First-principles data

crystal; space group; case; method; remark; result
La(Hf) substitutional point defect at the 180° domain wall with (010) wall plane in FE orthorhombic Pca2_1 HfO2; -; defect of charge -1 at (0, 0, 0) in paraelectric parent coordinates, one per 53 Å² of wall, tetragonal pattern unreversed, polar layers unshifted, oxygen staying within its cation tetrahedron as the wall advances; LDA on r²SCAN+rVV10 geometries; "not checked against measurements; no true barrier, as the top lies below an end in this method; uncorrected for its images' field, which can attract the wall"; "barrier for the wall to step through the defect (easier direction) -0.011 eV; barrier for the wall to step through the defect (harder direction) 0.482 eV"
α-cristobalite SiO2(101) terminated by 4.9 non-geminal single silanol groups per nm²; -; "reaction O-Hf(NEt2)3* + H2O → O-Hf(NEt2)2(OH)* + HNEt2 (co-reactant's ligand exchange; following O-H* + Hf(NEt2)4 → O-Hf(NEt2)3* + HNEt2; the grafted Hf is bonded to one O and one OH of the surface), 1.63 nm² simulation cell"; RPBE//r²SCAN+rVV10; "r2SCAN+rVV10 missed its lab check on barriers; a barrierless path may exist; a lower path may exist"; "activation barrier (from the adsorbed state) 0.38 eV; transition-state energy (relative to the separated reactants) 0.00 eV; reverse barrier (from the adsorbed products) 0.48 eV; overall barrier (largest rise from any state to a later one, desorption included) 0.38 eV"
HfF4(100) with an extra HfF4 formula unit; -; ligand transfer F* + AlCl(CH3)2 → CH3* + AlFCl(CH3), which hands CH3 to the added Hf atom (originally bonded to 6 F), in-plane supercell area: 1.52 nm2; transition-state theory on rev-vdW-DF2//r²SCAN+rVV10; "r2SCAN+rVV10 missed its lab check on barriers; a higher saddle may lie on the way; the barrier may be largely the molecule's release from another site; the products lie above the transition state"; "log10 of the rate of crossing the barrier in s⁻¹ (from the gas at 1 Torr, per free site, 250 °C) 2.2; log10 of the rate of crossing the barrier in s⁻¹ (from the gas at 1 Torr, per free site, 350 °C) 1.6; log10 of the rate constant of crossing the barrier in s⁻¹ (from the adsorbed state, 150 °C) 0.1; log10 of the rate constant of crossing the barrier in s⁻¹ (from the adsorbed state, 250 °C) 2.3; log10 of the rate constant of crossing the barrier in s⁻¹ (from the adsorbed state, 350 °C) 3.8"
cerium-doped SnO2 (space group P42/mnm) with 6.25% of the tin substituted (1.7×10²¹ dopant atoms/cm³); -; non-SOC calculation, ordered array of neutral impurities, host at its undoped r2SCAN lattice constants; TASK on r²SCAN geometries; not checked against measurements; "mean energy of the Ce f level in the conduction band (above the valence band edge) 3.14 eV; bottom of the Ce f level in the conduction band (above the valence band edge) 2.73 eV; top of the Ce f level in the conduction band (above the valence band edge) 3.65 eV; filling of the Ce f level in the conduction band 0.0 %; share on Ce of the Ce f level in the conduction band 94 %"
a-In–Ga–Zn–O with cation ratio In:Ga:Zn = 1:2:1; -; O atom (bonded to 2 In and 1 Ga at 1.85 to 2.11 Å), defect-free, melt-quenched sample 1; r²SCAN with semicore states; "such values missed their lab check; a learned potential made the glass"; quadrupole coupling C_Q of ¹⁷O -4.26 MHz
bare (0001) face of ruthenium; -; "reaction [C4H9S]* + Ru(chd)(CO)3 → [C4H9S]Ru(chd)(CO)2* + CO (Ru(chd)(CO)3 = tricarbonyl(1,3-cyclohexadiene)ruthenium) at a full inhibitor layer of butanethiol (bound by BuSH → C4H9S* + ½ H2; 5.7 per nm²), in-plane cell area 1.57 nm², pressure of the gas 10 Pa"; transition-state theory on optB88-vdW//r²SCAN+rVV10; "not checked against measurements; from a constrained structure, not a true saddle; with estimated vibrations"; log10 of the rate constant of the reaction from the adsorbed state in s⁻¹ (250 °C) -50.7
gas-phase dissociation InH2(OSiMe3)⁺ → InH2⁺ + OSiMe3; -; -; ωB97M-V//ωB97X-D3(BJ); not checked against measurements; dissociation energy at 0 K 2.14 eV
the aqueous cleavage of the Si-Si bond of Si(SiH3)(CH3)(OH)-SiH3 (a cluster model of silicon with carbon) by F⁻; -; 3 further explicit waters, etchant at 1 mol/L, associative path; ωB97M-V/SMD//B3LYP-D4; this method missed its lab check; "Gibbs energy barrier at 25 °C (largest rise from the reactants or any minimum reached first) 58.1 kJ/mol; log10 of the Eyring rate per bond in s⁻¹ (25 °C, 1 mol/L of etchant) 2.6; log10 of the second-order Eyring rate constant per bond in L mol⁻¹ s⁻¹ (25 °C, dilute limit) 2.6"
CoCp2 adsorbed on bare amorphous InGaZnO4; -; coverage 0.86 per nm², intact; rev-vdW-DF2//r²SCAN+rVV10; "not checked against measurements; the gap nearly closes, so it's sensitive to the cell and method; one small patch, and a learned potential made the glass"; adsorption energy (negative if bound) -1.46 eV
gaseous Si(vinyl)F; -; name: fluoro(vinyl)silicon; binary-encounter-Bethe (BEB) theory on Hartree-Fock orbitals with an ωB97M-V threshold; not checked against measurements; "total electron-impact ionization cross section at 70 eV 8.68 Å²; total electron-impact ionization cross section at 100 eV 8.45 Å²; total electron-impact ionization cross section at 200 eV 6.75 Å²; total electron-impact ionization cross section at 500 eV 4.00 Å²; total electron-impact ionization cross section at 1000 eV 2.44 Å²"
hexagonal lanthanum oxide; -; Al substituting for La, charge +1, spin 1/2, about Cs symmetry, nucleus: La with 7 O at 2.34 to 2.80 Å, 2.8 Å from the atom with the most spin, mean of 2 alike; r²SCAN on HSE06 geometries; -; net spin on the atom (in its Voronoi cell) -0.006 electrons
a-In–Ga–Zn–O with cation ratio In:Ga:Zn = 2:1:3; -; "O atom (bonded to 1 In, 1 Ga and 2 Zn; 3.02 Å from the defect) at an O vacancy holding two H (charge +2; as one H on metal and a hydroxyl; the missing O was bonded to 1 In and 3 Zn; nearest metals Zn at 1.7 Å, Zn at 2.2 Å, Zn at 2.2 Å, In at 2.5 Å and Zn at 3.0 Å)"; r2SCAN; "such values missed their lab check; a learned potential made the glass"; "quadrupole coupling C_Q of ¹⁷O 4.04 MHz; field-gradient asymmetry η 0.88"
a-In–Ga–Zn–O with cation ratio In:Ga:Zn = 1:1:2; -; "O atom (neighbours Ga at 1.87 Å (which has 4 O), Zn at 1.95 Å (4 O), Zn at 2.06 Å (4 O), Zn at 2.31 Å (4 O); 2.41 Å from the defect) at interstitial H (charge 0; as H on metal; nearest metals Zn at 1.7 Å, In at 2.2 Å, Zn at 2.4 Å, Zn at 2.6 Å and Zn at 3.2 Å)"; LAK on r²SCAN geometries; "a learned potential made the glass; the structure isn't a minimum in HSE06; this form is never the stable one in HSE06"; "net s spin on the atom (in its PAW sphere) 0.006 electrons; net p spin on the atom (in its PAW sphere) 0.114 electrons"
reaction Ru(EtCp)2* → Ru(EtCp)* + (EtCp)* on Ru/Si-terminated CsCl-type RuSi(110); -; -; harmonic transition-state theory on rev-vdW-DF2; "this method missed its lab check on barriers; the saddle is mainly another motion than the bond's breaking"; "log10 of the forward rate constant in s⁻¹ (200 °C) -7.7; log10 of the forward rate constant in s⁻¹ (300 °C) -4.0; log10 of the forward rate constant in s⁻¹ (400 °C) -1.4; log10 of the backward rate constant in s⁻¹ (300 °C, per site at unit coverages) -11.4; log10 of the reaction probability per collision from the gas (300 °C) -13.9"
O-covered Mo(110) (0.50 ML, threefold sites, 2×1); -; Si atom (bonded to 2 H and 2 I) of intact adsorbed SiH2I2, adsorbed at an areal density of 0.89/nm²; r²SCAN on r²SCAN+rVV10 geometries; at best metastable, as a reacted form is lower; "Bader charge of Si (ground state) 2.30 e; Bader charge of Si (with the core hole, counting its charge) 0.91 e; adsorbate's gain of Bader electrons with the core hole (which overstates the charge transfer) 0.87"
a-InGaZnO (In:Ga:Zn = 2:2:1) with one O atom replaced by F; -; charge: +1, species: fluoride, F neighbors: In 2.15 Å, In 2.23 Å, In 2.28 Å; r2SCAN; a learned potential made the glass; "highest harmonic wavenumber of the defect's atoms, with the host held 384 cm-1; Bader charge of that F -0.80 e"
beta-silicon nitride; P63/m; Se substituting for N, on N bonded to 3 Si at 1.73 Å on average, magnetization 1 μB per cell at charge 0 and 0 μB per cell at charge -1; DD-r²SCAN; "one charge is never the lowest (negative U); from an extrapolated curve; such barriers missed their lab check, and real ones can be far lower"; classical capture barrier from the configuration-coordinate curves (hole capture at charge -1) 2.49 eV
added nitrogen atom in amorphous WSi2; -; in one cell, at the most stable site, with nearby atoms Si 1.87, Si 1.87, Si 1.92, W 2.16, W 2.17 Å away, without zero-point energy; RPBE on rescaled r²SCAN geometries; "not checked against measurements; a learned potential made the glass"; solution energy at the most stable site (per atom, from N2 gas) -0.36 eV
Co substituting for Cu at the (112)[1-10] symmetric tilt grain boundary in θ-CuAl2; -; 1.21 solute atoms per nm²; r²SCAN + Landauer transport; "this method missed its lab check on pure metals' clean boundaries; may include another fault beside the boundary; a lower structure may exist; may not be converged"; "specific resistance added to the clean boundary's 0.067 fΩ m²; specific resistance 0.655 fΩ m²; mean electron reflection probability 39.5 %; Landauer conductance per area 0.6021 ×10¹⁵ S/m²"
gas-phase dissociation MoCpCl(CO)3 → MoCpCl(CO)2 + CO; -; -; r²SCAN-D4//ωB97X-D3(BJ); "not checked against measurements; a ground state's spin is unsure"; bond dissociation energy at 0 K 1.39 eV
clean (001)-oriented C54 TiSi2 surface; -; "Mo atom (in F4Mo; bonded to 4 F, and to 2 Si of the surface) of reacted MoF6 (split into F4Mo (on Si and Ti) and 2 × F (on Ti)), adsorbed at an areal density of 0.64/nm²"; r²SCAN+rVV10; "the thin slab distorts; the surface is metastable, as it has a lower form; other products may be lower"; "shortest bond length Mo-F 1.89 Å; longest bond length Mo-F 2.07 Å; shortest bond length Mo-Si (to the surface) 2.49 Å; longest bond length Mo-Si (to the surface) 2.50 Å; height above the adsorbate-free surface's top heavy atom 1.9 Å"
face-centered tetragonal indium; -; -; TASK; not checked against measurements; "ballistic conductance per area (across the (001) plane) 1.06 ×10¹⁵ S/m²; ballistic conductance per area (across the (100) plane) 0.965 ×10¹⁵ S/m²; ballistic conductance per area (across the (110) plane) 1.04 ×10¹⁵ S/m²; ballistic conductance per area (across the (101) plane) 1.01 ×10¹⁵ S/m²; ballistic conductance per area (across the (111) plane) 1.02 ×10¹⁵ S/m²; ballistic conductance per area (mean over all planes) 1.01 ×10¹⁵ S/m²"
gas-phase dissociative ionization e⁻ + TeCl(OEt) → TeCl + OEt⁺ (rearranged) + 2 e⁻; -; -; r²SCAN-D4//ωB97X-D3(BJ); not checked against measurements; thermochemical threshold energy at 0 K 8.50 eV
diamond cubic Si; Fd-3m; Cd on Si's site, in its lowest form at each charge; DD-r²SCAN; -; "relaxation volume (charge -1, Fermi level at the valence band top) 9.8 Å³; relaxation volume (charge -1, Fermi level at the conduction band bottom) 12.5 Å³; slope of the formation energy with tensile biaxial strain in the (001) plane (charge -1, Fermi level at the valence band top) -76 meV/%; slope of the formation energy with tensile strain under uniaxial stress along [110] (charge -1, Fermi level at the valence band top, minimum over orientations) -63 meV/%; slope of the formation energy with tensile strain under uniaxial stress along [110] (charge -1, Fermi level at the valence band top, maximum over orientations) -8 meV/%"